Simulation summary

Crystal; Symmetry; System; Method; Remark; Defect formation energy [eV]
ordered Na0.75Li0.25I; Cmmm, #65; neutral Na vacancy defect (site 1 of 2), 32-atom cell, μ_i = μ_i(pure element); PET-OMAD-S (machine-learned potential); -; 2.73
InGaAl2N4; I-42m; neutral In-on-Al antisite, 40-atom cell, from the pure elements; PET-OMat-S (machine-learned potential); -; 3.13
Y5InSe4; I4/m, #87; neutral Y vacancy defect (next to 1 In and 5 Se), 30-atom cell, μ_i = μ_i(pure element); HSE06; doubtful: it includes the strain energy of another functional's geometry; 1.84
Y2ZnIn; Fm-3m, #225; neutral H interstitial, 32-atom cell, μ_i = μ_i(pure element); PBEsol; -; -0.21
Nb4Pt5Ge5; P1, #1; neutral O interstitial, 28-atom cell, μ_i = μ_i(pure element); r2SCAN+rVV10; -; -1.46
Ga8P6AsSb; Amm2; neutral P vacancy (site 3 of 3), 32-atom cell, from the pure elements; PET-OMat-S (machine-learned potential); -; 3.01
NbWSiC3; P3m1; neutral Nb-on-Si antisite, 24-atom cell, from the pure elements; PBEsol; -; 0.37
MgHf4S8; C2/m, #12; neutral Hf vacancy defect (site 1 of 2), 26-atom cell, μ_i = μ_i(pure element); r2SCAN+SOC; doubtful: it includes the strain energy of another functional's geometry; 3.21
SrPd2ZnGa; I-4m2, #119; neutral Zn vacancy defect, 25-atom cell, μ_i = μ_i(pure element); HSE06; doubtful: it includes the strain energy of another functional's geometry; 0.88
GdFeSi; P4/nmm; neutral Fe vacancy, 24-atom cell, from the pure elements; r2SCAN; doubtful; 0.18
Si6C; R3m; neutral Si vacancy (site 10 of 12), 42-atom cell, Si-rich; LDA; doubtful: it includes the strain energy of another functional's geometry; 2.70
TiMoSi; Pnma, #62; neutral N interstitial, 24-atom cell, μ_i = μ_i(pure element); MS-B86bl; doubtful: it includes the strain energy of another functional's geometry; 0.39